Simulation summary

(11-20) Co1 Ni2 Pt2 surface (space group R3m), 5.3-Å-thick slab | DFT (PBEsol) | magnetization M 0.81 Bohr magnetons per atom
Co2 Si1 Ti1, (110) film, approximately 8 Å thick, with Rh on the outermost Co sites | HSEsol (remark: doubtful) | magnetization M 0.32 Bohr magnetons per atom
Se2 V1 (space group R3m) | r2SCAN-L | magnetization M 0.33 Bohr magnetons per atom
(0001) Co3 Fe4 surface (space group R-3m), 11.3-Å-thick slab | BEEF-vdW | magnetization M 2.33 Bohr magnetons per atom
FeCo5Pd2 (space group P3m1), (11-20) surface, 5.1 Å film | HSE12 (remark: doubtful: the cells may be in different spin or electronic states, so their differences needn't come from the stated change) | magnetization M 1.75 Bohr magnetons per atom
Fe3Al2Ge (space group P63/mmc), (10-10) surface, 8.4 Å film | DFT (PBEsol) | magnetization M 0.82 Bohr magnetons per atom
Al1 Mn4 Zn3 (space group I4/mmm) | HSE06 hybrid DFT | magnetization M 2.00 Bohr magnetons per atom
(100) Ce1 Ni2 Si2 surface (space group I4/mmm), 6.0-Å-thick slab | r2SCAN meta-GGA | magnetization M 0.14 Bohr magnetons per atom
(0001) Co surface (space group P6/mmm), 10.4-Å-thick slab | HSE06 hybrid DFT | magnetization M 1.95 Bohr magnetons per atom
Na3CrO4, (100) film, about 10 Å thick (on the ordered crystal's own axes) | HSE06 hybrid DFT | magnetization M 0.12 Bohr magnetons per atom
(110) Fe1 Pt4 surface (space group I4/m), 13.0-Å-thick slab | HSE06 hybrid DFT | magnetization M 1.08 Bohr magnetons per atom
Nb1 Ni8, (100) film, film thickness ~11 Å, {110}-oriented with respect to the parent cubic axes, Pd in place of the outermost Ni | HSE06 hybrid DFT | magnetization M 0.39 Bohr magnetons per atom
KMnCl3 (space group P4/mbm), (100) surface, 3.4 Å film | BLYP (remark: not the ground state) | magnetization M 1.00 Bohr magnetons per atom
Ga2CrAlO6 (space group R3) | OFR2 | magnetization M 0.30 Bohr magnetons per atom
(110) Cu2 Fe1 Pt1 surface (space group P4mm), 3.8-Å-thick slab | DFT (PBEsol) | magnetization M 0.89 Bohr magnetons per atom
(010) Al4 Co1 Cu2 surface (space group Cm), 5.5-Å-thick slab | HSE06 hybrid DFT | magnetization M 0.21 Bohr magnetons per atom
(001) Fe1 Ti2 surface (space group I4/mmm), 9.4-Å-thick slab | r2SCAN meta-GGA (remark: doubtful) | magnetization M 0.01 Bohr magnetons per atom
TlCoBiCl6 (space group P312), (11-20) surface, 10.0 Å film | r2SCAN meta-GGA (remark: doubtful: the cell isn't fully relaxed) | magnetization M 0.33 Bohr magnetons per atom
(0001) Fe4 Mn1 surface (space group R-3m), 4.0-Å-thick slab | DFT (PBEsol) | magnetization M 2.22 Bohr magnetons per atom
La2 Li1 O6 Re1 (space group P2_1/c) | r2SCAN+rVV10 | magnetization M 0.20 Bohr magnetons per atom
Co1 Ir3, (100) film, approximately 8 Å thick, with Fe on the outermost Co sites | r2SCAN meta-GGA (remark: doubtful) | magnetization M 0.86 Bohr magnetons per atom
(110) XA-type Fe2CoSi surface, 7.8-Å-thick slab | optB88-vdW | magnetization M 1.33 Bohr magnetons per atom
Cr1 I1 Se1 (space group P2_1/m), sheet, number of layers: 2 | TM | magnetization M 1.00 Bohr magnetons per atom
(001) Ni1 Pt1 surface (space group I4_1/amd), 9.5-Å-thick slab | HSE06 hybrid DFT | magnetization M 0.70 Bohr magnetons per atom
Co3 Fe1 (space group R-3m) | PBEsol+SOC | magnetization M 1.79 Bohr magnetons per atom
Al3 Co2 Zn1 (space group P4/mmm) | HSEsol | magnetization M 0.22 Bohr magnetons per atom
Fe1 Ni1, (110) film, film thickness ~9 Å, {100}-oriented with respect to the parent cubic axes, Ru in place of the outermost Fe | r2SCAN meta-GGA | magnetization M 1.60 Bohr magnetons per atom
Cr1 Cs1 Te2 (space group C2/m) | DFT-LDA | magnetization M 0.75 Bohr magnetons per atom
Se4 Te1 V1 (space group C2/m), sheet, 1 layer thick | DFT-LDA | magnetization M 0.17 Bohr magnetons per atom
SrMnNiGe2 (space group I-4m2), (100) surface, 4.1 Å film | r2SCAN meta-GGA | magnetization M 0.84 Bohr magnetons per atom
(100) Ga3 V1 surface (space group I4/mmm), 3.7-Å-thick slab | WC | magnetization M 0.61 Bohr magnetons per atom
Al1 Ni5 (space group Pmmn) | TM | magnetization M 0.25 Bohr magnetons per atom